Calculated properties

Li2BrCl in P4/mmm
functional: PBEsol
remark: doubtful: it includes the strain energy of another functional's geometry
mixing energy relative to LiCl and LiBr in the Fm-3m structure: 15.19 meV/atom